Simulation summary

Ca<sub>2</sub>WSeO<sub>8</sub> (P2/c, No. 13) by DFT (PBEsol) => hole effective mass (harmonic mean over directions) 2.280 m₀
LaAlO<sub>3</sub> (Pm-3m, No. 221), keeping the LaTiO<sub>3</sub> lattice by PET-OMat-S (machine-learned potential) => lowest optical-branch frequency at the BZ center (negative for an imaginary mode) -54.77 1/cm
Ge<sub>3</sub>As<sub>2</sub>Sb (C2/m, No. 12), biaxially strained by -1.5% in the (001) plane by HSEsol => calculated minimum direct band gap 0.487 eV
SrTaO<sub>3</sub> (I4/mcm, No. 140) by DFT (r2SCAN) => volume per atom 13.1 Å³ per atom
Mn<sub>4</sub>Rh<sub>4</sub>Ir<sub>3</sub>PtSi<sub>4</sub> (P-43m, No. 215) by hybrid DFT (HSE06) (remark: doubtful: it includes the strain energy of another functional's geometry) => heat of formation -0.78 eV/atom
ordered Sn<sub>2</sub>CdS<sub>0.5</sub>Te<sub>2.5</sub> (P3m1, No. 156) by DFT (PBEsol) => average DOS within approximately ±0.4 eV of the Fermi level 0.216 states/eV per atom
CSe<sub>2</sub> (P4<sub>2</sub>/mnm, No. 136) by r2SCAN+rVV10 (remark: without LO-TO splitting) => highest-frequency Γ mode without LO–TO splitting 1299 1/cm
Sc<sub>4</sub>AgGa<sub>2</sub>In (R-3m, No. 166), under an applied pressure of 16 GPa by DFT (r2SCAN) => (V − V<sub>0</sub>)/V<sub>0</sub> -13.39 %